| compound | space group | system | functional | remark | result |
|---|---|---|---|---|---|
| ScZrZn3 | - | slab model of the (010) surface, thickness ≈ 13 Å, indices referred to the ordered cell, Mg substituted for the outermost Sc | PBEsol | - | electronic DOS in a window of about ±0.2 eV centered on the Fermi energy 0.621 states/eV per atom |
| Ca2Pd6As3 | P-62m | (10-10) surface, 18.9 Å film | r2SCAN+SOC | - | electronic DOS in a window of about ±0.2 eV centered on the Fermi energy 0.308 states/eV per atom |
| AgAl(001) surface | No. 227 | 10.0 Å thick film | LDA | doubtful | electronic DOS in a window of about ±0.2 eV centered on the Fermi energy 0.385 states/eV per atom |
| BaNiRuGe2(100) surface | No. 119 | 8.1 Å thick film | r2SCAN+rVV10 | - | electronic DOS in a window of about ±0.2 eV centered on the Fermi energy 0.495 states/eV per atom |
| Y6GaSb2(10-10) surface | No. 189 | 7.1 Å thick film | SG4 | - | electronic DOS in a window of about ±0.2 eV centered on the Fermi energy 1.416 states/eV per atom |
| Ti2TaNi2Al5 | P4/mbm | (100) surface, 12.9 Å film | HSE12s | - | electronic DOS in a window of about ±0.2 eV centered on the Fermi energy 0.343 states/eV per atom |
| CaPtAl4 | Cmcm | (110) surface, 12.1 Å film | HSE06 | - | electronic DOS in a window of about ±0.2 eV centered on the Fermi energy 0.275 states/eV per atom |
| YAl | No. 221 | - | LDA | - | electronic DOS in a window of about ±0.2 eV centered on the Fermi energy 0.382 states/eV per atom; Fermi-surface average of vF 5.369 10⁵ m/s |
| IrRh3 | - | (111) film, about 11 Å thick, with Pt for the outermost Ir | LDA | - | electronic DOS in a window of about ±0.2 eV centered on the Fermi energy 1.332 states/eV per atom |
| W5As4(110) surface | No. 87 | 13.6 Å thick film | PBEsol | - | electronic DOS in a window of about ±0.2 eV centered on the Fermi energy 0.573 states/eV per atom |
| MgIr2In(110) surface | No. 225 | 8.9 Å thick film | HISS | doubtful | electronic DOS in a window of about ±0.2 eV centered on the Fermi energy 0.347 states/eV per atom |
| BaMnPF(100) surface | No. 129 | 3.9 Å thick film | r2SCAN+rVV10 | - | electronic DOS in a window of about ±0.2 eV centered on the Fermi energy 0.238 states/eV per atom; electron spin polarization in an energy window around EF -15.72 %; largest single-site spin moment (m_max) 3.617 μ_B |
| Zr3Fe2Ir | No. 123 | - | HISS | - | electronic DOS in a window of about ±0.2 eV centered on the Fermi energy 0.410 states/eV per atom; electron spin polarization in an energy window around EF -23.77 %; largest single-site spin moment (m_max) 2.737 μ_B |
| Au2Cu(001) surface | No. 139 | 17.2 Å thick film | LDA | doubtful | electronic DOS in a window of about ±0.2 eV centered on the Fermi energy 0.272 states/eV per atom |
| Zr3Au2In | No. 123 | - | r2SCAN | - | electronic DOS in a window of about ±0.2 eV centered on the Fermi energy 0.851 states/eV per atom |
| MgY5Sc4 | P4/mmm | (110) surface, 9.7 Å film | HSE06 | - | electronic DOS in a window of about ±0.2 eV centered on the Fermi energy 1.534 states/eV per atom |
| CeCoGeH | - | slab model of the (100) surface, roughly 10 Å in thickness, outermost Ce sites occupied by Y | HSE06 | - | electronic DOS in a window of about ±0.2 eV centered on the Fermi energy 0.215 states/eV per atom |
| ZrRuSb | F-43m | (110) surface, 15.5 Å film | TM | - | electronic DOS in a window of about ±0.2 eV centered on the Fermi energy 1.107 states/eV per atom |
| Sr2Ga3 | Cmcm | (001) surface, 8.6 Å film | LDA | - | electronic DOS in a window of about ±0.2 eV centered on the Fermi energy 0.716 states/eV per atom |
| MgAg3Ga3 | R-3 | (0001) surface, 10.4 Å film | HSE06 | doubtful | electronic DOS in a window of about ±0.2 eV centered on the Fermi energy 0.278 states/eV per atom |
| HfAu5Zn4 | P4/mmm | (110) surface, 8.8 Å film | HSE12 | - | electronic DOS in a window of about ±0.2 eV centered on the Fermi energy 0.301 states/eV per atom |
| RhAuCuZn(110) surface | No. 216 | 6.4 Å thick film | r2SCAN+D3(BJ)+SOC | - | electronic DOS in a window of about ±0.2 eV centered on the Fermi energy 0.457 states/eV per atom |
| Ta2Nb5 | R-3m | (10-11) surface, 7.9 Å film | LDA | - | electronic DOS in a window of about ±0.2 eV centered on the Fermi energy 1.307 states/eV per atom |
| Sr2HfBiO6(010) surface | No. 14 | 8.9 Å thick film | r2SCAN | doubtful: a missing or small moment may come from starting with too little spin, or none | electronic DOS in a window of about ±0.2 eV centered on the Fermi energy 0.205 states/eV per atom |
| Sc2SiSe(001) surface | No. 63 | 5.6 Å thick film | HSE06 | - | electronic DOS in a window of about ±0.2 eV centered on the Fermi energy 0.537 states/eV per atom |
| SrAu2Cu(10-10) surface | No. 166 | 10.2 Å thick film | r2SCAN+SOC | - | electronic DOS in a window of about ±0.2 eV centered on the Fermi energy 0.322 states/eV per atom |
| Fe5Ir(100) surface | No. 65 | 4.0 Å thick film | LDA | - | electronic DOS in a window of about ±0.2 eV centered on the Fermi energy 1.269 states/eV per atom; electron spin polarization in an energy window around EF -13.28 %; largest single-site spin moment (m_max) 2.661 μ_B |
| Sn3Sb2As(110) surface | No. 139 | 12.0 Å thick film | r2SCAN+SOC | - | electronic DOS in a window of about ±0.2 eV centered on the Fermi energy 0.362 states/eV per atom |
| YTiGe | I4/mmm | (100) surface, 8.0 Å film | r2SCAN | - | electronic DOS in a window of about ±0.2 eV centered on the Fermi energy 0.551 states/eV per atom; electron spin polarization in an energy window around EF 37.62 %; largest single-site spin moment (m_max) 1.548 μ_B |
| MoFeRhNi(100) surface | No. 119 | 3.6 Å thick film | r2SCAN | doubtful | electronic DOS in a window of about ±0.2 eV centered on the Fermi energy 1.011 states/eV per atom; electron spin polarization in an energy window around EF -24.73 %; largest single-site spin moment (m_max) 2.943 μ_B |
| La6PSb5 | C2/m | (010) surface, 6.8 Å film | r2SCAN | doubtful | electronic DOS in a window of about ±0.2 eV centered on the Fermi energy 0.503 states/eV per atom |
| RuCuO4 | - | slab model of the (010) surface, thickness ≈ 9 Å, indexed as {100} in the underlying tetragonal cell | SCAN+rVV10 | - | electronic DOS in a window of about ±0.2 eV centered on the Fermi energy 0.522 states/eV per atom |